DFT results

| Formula | Symmetry | Functional | Formation energy per atom [eV atom⁻¹] |
|---|---|---|---|
| LaAg2Si2 | I4/mmm | DFT-r2SCAN | -0.49 |
| La5V2O12 | C2/m | DFT-HSE06 | -3.25 |